Compound  Symmetry  Case  Functional  Calculated electronic band gap [eV]
Zn3Ag2Sc  P6/mmm  cell parameters taken from ScPd2Zn3  hybrid DFT (HSE06)  0.00